Computed values

1. V<sub>5</sub>Pd in Cmmm: DFT-LDA density of states within about 0.2 eV of the Fermi energy 0.931 states/eV per atom
2. CaSnO3 in R-3, -2% uniaxial strain along [11-20]: DFT (PBEsol) softest optical mode frequency at q = 0 (negative if unstable) 151.2 cm⁻¹
3. Co2NiGe2 in R3m: r2SCAN meta-GGA density of states within about 0.2 eV of the Fermi energy 0.489 states/eV per atom
4. Cd<sub>4</sub>SnS<sub>5</sub> in I4/mmm, under 2 GPa: HSE06 hybrid DFT theoretical VBM–CBM gap 0.0 eV
5. wurtzite GaN in P63mc, +2.4% uniaxial strain along [11-20], other dimensions held: r2SCAN meta-GGA average nearest-neighbor distance 1.962 Å, minimum first-shell distance around Ga 1.962 Å, longest Ga bond length in the first coordination shell 1.970 Å
6. SnGe<sub>3</sub>Te<sub>4</sub> in P3m1: DFT-LDA (remark: doubtful: it includes the strain energy of another functional's geometry) mixing energy relative to GeTe and SnTe in the P3m1 structure 5.962 meV per atom
7. CrIrSe in Cmcm: rVV10 density of states within about 0.2 eV of the Fermi energy 0.483 states/eV per atom, shear modulus (VRH average) 47.64 GPa, E<sub>Hill</sub> 115.0 GPa, Hill-averaged Poisson ratio 0.207
8. carbon dioxide in Cc: r2SCAN meta-GGA softest optical mode frequency at q = 0 (negative if unstable) 135.0 cm⁻¹, relative permittivity ε<sub>r</sub> (electronic contribution, averaged over directions) 3.067, orientationally averaged refractive index in the long-wavelength limit 1.751; vs expt.: CO2 (cubic): refractive index = 1.4 (at 589 nm, solid CO2)
9. SrLa2Ga3 in P4/mmm: DFT (PBEsol) density of states within about 0.2 eV of the Fermi energy 0.694 states/eV per atom
10. NaAg2AlCl6 in R3: G0W0+BSE electron–hole binding energy of the lowest direct excitonic state 0.867 eV, n at 589 nm including e–h interaction 1.874
11. CuBiOTe in P4/nmm, +1.5% uniaxial strain along [100], other dimensions held: r2SCAN meta-GGA density of states within about 0.2 eV of the Fermi energy 0.060 states/eV per atom, total energy per atom referenced to zero strain 1.873 meV per atom, tension-positive uniaxial stress 1.944 GPa
12. SrMg<sub>2</sub>Pd in R3m: WC density of states within about 0.2 eV of the Fermi energy 0.574 states/eV per atom, mean Fermi velocity ⟨v<sub>F</sub>⟩ 6.080 10⁵ m/s